RPBE run on ZnTe (No. 216), fully relaxed (111)[1-10] shear deformation (remark: the same calculation in r2SCAN missed its lab check; another distortion may set in much earlier) finished: τ_ideal (true shear stress, first peak) = 3.72 GPa
DFT (PBEsol) run on MgAl2O4 (Fd-3m), spinel structure, in shear on (111) along [-1-12], other stresses relaxed (remark: the same calculation in r2SCAN missed its lab check; in r2SCAN an instability sets in before the peak) finished: τ_ideal (true shear stress, first peak) = 19.4 GPa
DFT (PBEsol) run on Co (P63/mmc), in shear on (11-22) along [-1-123], other stresses relaxed (remark: this method missed its lab check; the functionals may not fail in the same way) finished: τ_ideal (true shear stress, first peak) = 12.7 GPa, ratio of ideal shear strength to shear modulus = 0.089